First-principles data

crystal & system & functional & remark & BE(Ni 2p3/2) relative to the Fermi edge with single-line experimental calibration [eV] \\
\hline
bare NiSi(010), in the setting Pnma, whose b is the shortest axis & surface Ni atom (bonded to 4 Si, and to Cl and W of the adsorbate; 0.3 Å above the adsorbate-free surface's top heavy atom) beside reacted WCl5 (split into Cl4W (on Ni and Si) and Cl (on Si)), coverage 0.89 per nm² & r2SCAN ΔSCF on r2SCAN+rVV10 geometries & its lab check passed, but had no case like this; the thin slab distorts; the surface is metastable, as it has a lower form; its calibration, in a metal, may not carry over; other products may be lower & 853.00 \\